According to DFT-r2SCAN, tetragonal CuAu₂ (space group I4/mmm, #139) has a computed energy band gap of 0.0 eV.
According to DFT-r2SCAN, tetragonal Ta₂Co₂In (space group P4/mbm, #127) has a dNN(Co–Co) of 2.57 Å, a minimum Ta–Co interatomic distance of 2.58 Å and a minimum Co–In interatomic distance of 2.77 Å.
According to DFT-r2SCAN, orthorhombic Ba₄AuZn₂ (space group Cmcm, #63) has a DOS at the Fermi level (SOC included) of 0.88 per eV per atom.
According to DFT-HSE06, monoclinic Ag₂MnSe₃ (space group C2/c, #15) has a computed energy band gap of 0.0 eV.
According to r²SCAN+U, monoclinic NaTi₂Cl₆ (space group C2/m, #12) has a C11 of 56.5 GPa, a C12 of 20.9 GPa, a C13 of 15.6 GPa, a C22 of 59.2 GPa, a C23 of 15.3 GPa and a C33 of 28.7 GPa.
At the DFT-r2SCAN level, ZrTi5Co4 (space group P4/mmm) shows a ρλ product along the least favorable axis of 19.3 ×10⁻¹⁶ Ω m² and a current spin polarisation P of 39 %.
At the DFT-r2SCAN level, orthorhombic YTa₃O₉ (space group Pnma, #62) shows a formation enthalpy of -3.3 eV per atom.
According to DFT-r2SCAN, tetragonal FePd₃ (space group I4/mmm, #139) has an interband ε2 at 3 eV of 13 and an interband ε2 at 5 eV of 5.2.
According to r²SCAN + SOC, C12H16OSi (space group P21) has a SOC-induced valence-band spin splitting of 0.00 meV and a spin-splitting energy ΔE (CB) of 0.00 meV.
At the DFT-r2SCAN level, tetragonal Zn₅Al (space group P4/mmm, #123) shows a reflectance dip wavelength of 520 nm and a reflectivity at the dip wavelength of 77 %.
At the DFT-r2SCAN level, rhombohedral LaAg₃S₃ (space group R3̄, #148) shows a mh* (ab plane) of 1.2 mₑ and a mh* (∥ c) of 1.9 mₑ.
According to DFT-r2SCAN, tetragonal ordered Cu₃Ga₀.₇₅Al₀.₂₅ (space group P4/mmm, #123) has an unscreened Drude plasma energy of 8.51 eV, an energy of the lowest-lying plasmon of 16.50 eV, a LSPR quality factor −ε′/ε″ (λ = 633 nm) of 1.1, a solar-weighted absorptance of an optically thick sample of 21 %, a VLT (10 nm film) of 34 % and a width of the energy range where the principal components of Re ε differ in sign of 0.00 eV.